{"formula": "Hf4VS9Te", "sg": "P3m1", "case": "neutral Hf vacancy (Vac_Hf) (site 3 of 4), periodic cell with 45 atoms", "xc": "HISS", "total magnetic moment per cell [Bohr magnetons]": 4.777, "largest local spin magnetic moment μ_spin [Bohr magnetons]": 1.825}
{"formula": "In7Te10", "sg": "R32", "case": "Mo incorporated on the In sublattice (Mo_In) (site 1 of 3), sublattice concentration 1/14", "xc": "vdW-DF2", "total magnetic moment per cell [Bohr magnetons]": 1, "largest local spin magnetic moment μ_spin [Bohr magnetons]": 0.867}